DFT results

We ran RPBE ΔSCF on r²SCAN+rVV10 geometries on a C atom (in CH3Al; bonded to 3 H and Al) of reacted AlHMe2 (split into CH4Al (on Ni and Si) and CH3 (on Si)) on clean NiSi(010) surface (indexed in Pnma with b as the shortest axis) (at a coverage of 0.89/nm²) (remark: not checked against measurements; the thin slab distorts; the surface is metastable, as it has a lower form; other products may be lower) and found that its core-level C 1s binding-energy shift (relative to C bonded to 3 H and Al in gaseous AlHMe2, after adding the adsorbate-free surface's work function) is -2.10 eV.

We ran r²SCAN-D4//ωB97X-D3(BJ) on the gas-phase dissociative ionization e⁻ + Ge(CH2Ph)Cl3 → Ge(CH2Ph)Cl2 + Cl⁺ + 2 e⁻ (remark: not checked against measurements) and found that its thermochemical threshold energy at 0 K is 16.89 eV.

When a S-for-O substitution in monoclinic hafnium(IV) oxide (P2_1/c) (O site with 3 Hf ligands, mean bond length 2.08 Å, net spin moment 1 μB when the charge is +1 and 0 μB when it is 0) is calculated with HISS (remark: it has rearranged away from the named sites; one charge is never the lowest (negative U)), the mass-weighted displacement ΔQ between the charge states (+1/0) is 3.04 amu^½ Å and the largest displacement of an atom between the charge states (+1/0) is 0.36 Å.

We ran a mean-field microkinetic model on rev-vdW-DF2 (worse than guessing on published processes) on thermal ABC-type ALD of WSi2 (A = WCl6, B = SiHCl3, C = H2) on Si-terminated tetragonal WSi2(112) (doses: 10 Pa for 2 s then 100 Pa for 10 s then 100 Pa for 10 s, with 5 s purges) (remark: this model missed its lab check; some by-products' volatility is assumed; saturation is unsure, as dense layers rebuild the surface; etching; that may be false, as this functional puts deposition too far uphill) and found that its net Si growth per cycle (400 °C) is -0.46 atoms/nm² and its net W growth per cycle (400 °C) is -0.23 atoms/nm².

When a free-standing (001) film of 12 cation layers cut from tetragonal (P42/nmc) ZrO2 (indexed on a 3.6 × 3.6 × 5.2 Å cell, bare) is calculated with LDA on r²SCAN+rVV10 geometries (remark: not checked against measurements), the surface energy (mean of both faces) is 1.7 J/m2, the energy relative to the bulk monoclinic (P21/c) phase is 280.3 meV per cation, the energy of the crystal that it was cut from relative to the bulk monoclinic (P21/c) phase is 54.7 meV per cation and the magnitude of the difference between its faces' vacuum levels is 0.00 eV.

We ran DFT-r2SCAN on diffusion of interstitial Ar in hexagonal lanthanum sesquioxide (path: the lowest for long-range travel within one plane, charge 0) (remark: a rival form or path lies close; not checked against measurements) and found that its lowest principal value of the saddle's elastic dipole less the ground state's orientation average (positive if it expands the crystal) is -2.1 eV, its middle principal value of the saddle's elastic dipole less the ground state's orientation average (positive if it expands the crystal) is 7.4 eV and its highest principal value of the saddle's elastic dipole less the ground state's orientation average (positive if it expands the crystal) is 27.8 eV.

When a hydroxyl's O at interstitial H (charge +1) in amorphous In-Zn oxide (In:Zn = 5:1) is calculated with HSE06 ΔSCF on r²SCAN geometries (remark: a learned potential made the glass), the scatter (1σ) of the core-level O 1s binding-energy shift (over 8 sites) is 0.36 eV.

We ran a collision-limit estimate on CCSD(T)//PBE0-D3(BJ) on the gas-phase reaction SiCl3(NCO) → SiCl3 + NCO (remark: not checked against measurements) and found that its log10 of an upper bound on the high-pressure rate constant in s⁻¹ (200 °C) is -36.2, its log10 of an upper bound on the high-pressure rate constant in s⁻¹ (300 °C) is -26.7 and its log10 of an upper bound on the high-pressure rate constant in s⁻¹ (400 °C) is -20.0.